Simulation summary

- L1₂-ordered Pt3Ag, Fe on the Ag site, site fraction 1/8: hybrid DFT (HSE06) density of electronic states g(E) within roughly 0.4 eV on either side of the Fermi level 0.600 states/eV per atom, spin polarization near EF -0.57 %, total magnetic moment per cell 8.823 μ_B, largest atomic spin magnetic moment 3.873 μ_B
- Sc-In-Sn compound Sc12In3Sn [P4/mmm, No. 123], Ga on the In site (site 1 of 2), site fraction 1/6: r2SCAN+rVV10 (remark: doubtful: the average over energy may be far from the value at the Fermi level itself, and can even change the other way) density of electronic states g(E) within roughly 0.4 eV on either side of the Fermi level 1.439 states/eV per atom
- vanadium nickel silicide VNi2Si3 [P-4m2, No. 115], neutral Si-site vacancy (site 3 of 3), supercell of 24 atoms: DFT (r2SCAN) density of electronic states g(E) within roughly 0.4 eV on either side of the Fermi level 0.483 states/eV per atom, spin polarization near EF 32.72 %, total magnetic moment per cell 3.763 μ_B, largest atomic spin magnetic moment 1.243 μ_B
- Ta-Sn compound TaSn2 [I4/mcm, No. 140]: hybrid DFT (HSE06) density of electronic states g(E) within roughly 0.4 eV on either side of the Fermi level 0.432 states/eV per atom
- α-titanium sesquioxide, Cd on the Ti site, site fraction 1/16: MS-PBEl density of electronic states g(E) within roughly 0.4 eV on either side of the Fermi level 0.416 states/eV per atom
- half-Heusler ErAuSn [F-43m], neutral Li interstitial, 24-atom cell: hybrid DFT (HSE06) (remark: doubtful) density of electronic states g(E) within roughly 0.4 eV on either side of the Fermi level 0.151 states/eV per atom
- tantalum vanadium carbide Ta5VC3 [P3m1, No. 156], neutral vanadium on the Ta site (site 3 of 5), supercell of 36 atoms: hybrid DFT (HSE06) density of electronic states g(E) within roughly 0.4 eV on either side of the Fermi level 0.253 states/eV per atom
- Y2CoNiB2N2 [P-4m2, No. 115], Mn on the Co site, site fraction 1/4: DFT (r2SCAN) density of electronic states g(E) within roughly 0.4 eV on either side of the Fermi level 0.260 states/eV per atom